First-principles data

Compound	Space group	Method	Result
CoPd2S2	Ibam, no. 72	r2SCAN	Co-3d N(EF) per eV per Co atom 0.81; Pd-4d N(EF) per eV per Pd atom 0.38; S-3p N(EF) per eV per S atom 0.32
YNi2Zn	P63/mmc, no. 194	r2SCAN	mean Bader basin volume V_Bader of Y 15.6 Å³; mean Bader basin volume V_Bader of Ni 16.7 Å³; mean Bader basin volume V_Bader of Zn 15.7 Å³
ScPdSn2	P4/mmm, no. 123	r2SCAN	N(EF) including spin-orbit coupling 0.48 per eV per atom
BaCuSe2	P4/nmm, no. 129	r2SCAN+rVV10	G-modulus 20.6 GPa; elastic modulus (E) 54.7 GPa; Poisson ratio (ν) 0.33; calculated density 5.94 g/cm^3; bulk modulus 52.8 GPa; universal anisotropy factor AU 0.97
HfZrCO	R3m, no. 160	r2SCAN	single-crystal elastic constant C11 390 GPa; single-crystal elastic constant C12 133 GPa; single-crystal elastic constant C13 137 GPa; single-crystal elastic constant C33 338 GPa; single-crystal elastic constant C44 128 GPa; single-crystal elastic constant C14 21.8 GPa
PaOAt2	R3m, no. 160	r2SCAN+rVV10	electron effective mass m* 0.45 m₀
Cs3Re4O4(PO4)3	P-43m	r2SCAN	band-gap shift per unit pressure -10.9 meV/GPa; theoretical volume deformation potential of the band gap aV 0.72 eV; theoretical direct band gap deformation potential ∂Eg,dir/∂ln V 0.56 eV; volume scaling exponent of the magnetic moment 0.04; bulk modulus 65.8 GPa
MgAg2Au6	C2/m, no. 12	r2SCAN	silver 4d occupation number per atom 9.9; barycentre of the filled part of the Ag 4d band referenced to the Fermi energy -4.55 eV; gold 5d occupation number per atom 9.8; barycentre of the filled part of the Au 5d band referenced to the Fermi energy -4.42 eV
BaZnGa	Cmce	r2SCAN	bare plasma frequency ωpl 3.56 eV; r.m.s. Fermi speed 4.39 ×10⁵ m/s; figure of merit ρ0λ 19.5 ×10⁻¹⁶ Ω m²; minimum plasma energy ħω_p 1.74 eV; maximum plasma frequency 4.41 eV; ρλ product along the best axis 14.0 ×10⁻¹⁶ Ω m²
Dy3Ru4Al12	P63/mmc, no. 194	r2SCAN	net non-4f magnetic moment 0.73 μB per formula unit; magnetic polarization J with 4f moments omitted 0.027 T; degree of spin polarisation at the Fermi energy in per cent (4f moments omitted) 3
LaMgSi	P4/nmm, no. 129	r2SCAN	Fermi-level density of states 0.28 per eV per atom
C14 Laves phase DyMg2	P63/mmc, no. 194	r2SCAN	average Bader charge of Dy 0.87 e
Y2Mg3Ni2	C2/m, no. 12	r2SCAN	reflectance dip wavelength 550 nm; reflectance at the local minimum of the reflection spectrum 53 %
Ca2RhIr3Ge4	P-4m2, no. 115	r2SCAN	Ca-3d N(EF) per eV per Ca atom 0.31; Rh-4d N(EF) per eV per Rh atom 0.28; Ir-5d N(EF) per eV per Ir atom 0.45; Ge-4s N(EF) per eV per Ge atom 0.043; Ge-4p N(EF) per eV per Ge atom 0.35
La7Ta3W4O30	P-1, no. 2	r2SCAN	effective mass of electrons at an angle of 16° to [1−1−1] 8.6 m₀; effective mass of electrons at an angle of 16° to [111] 13 m₀; effective mass of electrons at an angle of 12° to [01−1] 35 m₀
MgPt7Sb2P2	I4/mmm, no. 139	r2SCAN	compression modulus 155 GPa